Simulation summary

Crystal, Case, Functional, Remark, Result
"bare cubic TaN(100), distorted", "surface Ta atom (bonded to 5 N, and to N of the adsorbate; 0.6 Å below the adsorbate-free surface's top heavy atom) beside intact adsorbed SiMe3(NHSiMe3), coverage 0.65 per nm²", PBEsol ΔSCF on r2SCAN+rVV10 geometries, "its lab check passed, but had no case like this; the thin slab distorts; the surface is metastable, as it has a lower form; the slab is probably too thin, so it may be 0.4 eV off; its calibration, in a metal, may not carry over; at best metastable, as a reacted form is lower", "core-level Ta 4f7/2 binding energy (from the Fermi level, calibrated to one measured line) 23.88 eV"
"O-precovered Ru(0001) (0.25 ML, hcp sites, 2×2)", "Ta atom (bonded to 5 F, and to O of the surface) of intact adsorbed TaF5, areal coverage of 0.99 per square nanometer", PBEsol ΔSCF on r2SCAN+rVV10 geometries, "its lab check passed, but had no case like this; its calibration, in a metal, may not carry over; less sure for a transition metal in a compound", "core-level Ta 4f7/2 binding energy (from the Fermi level, calibrated to one measured line) 26.03 eV"
bare (111)-oriented iridium surface, "Ta atom (bonded to 5 Cl, and to 3 Ir of the surface) of intact adsorbed TaCl5, areal coverage of 0.98 per square nanometer", RPBE ΔSCF on r2SCAN+rVV10 geometries, "its lab check passed, but had no case like this; its calibration, in a metal, may not carry over; less sure for a transition metal in a compound", "core-level Ta 4f7/2 binding energy (from the Fermi level, calibrated to one measured line) 24.20 eV"
monoclinic HfO2(-111) hydroxylated to 2.3 bridged and 2.3 terminal OH groups/nm², "Ta atom (bonded to 5 N, and to O of the surface) of intact adsorbed Ta(NMe2)5, areal coverage of 0.76 per square nanometer", r2SCAN ΔSCF on r2SCAN+rVV10 geometries, "its lab check passed, but had no case like this; its calibration, in a metal, may not carry over; at best metastable, as a reacted form is lower; less sure for a transition metal in a compound", "core-level Ta 4f7/2 binding energy (from the vacuum level of the adsorbate-free surface, calibrated to one measured line) 29.17 eV"
bare (110)-oriented tantalum surface, surface Ta atom (bonded to 10 Ta; level with the surface's top heavy atom; one of 16 alike), PBEsol ΔSCF on r2SCAN+rVV10 geometries, -, "core-level Ta 4f7/2 binding energy (from the Fermi level, calibrated to one measured line) 21.91 eV; core-level Ta 4f7/2 binding-energy shift (relative to the substrate's own line) 0.34 eV"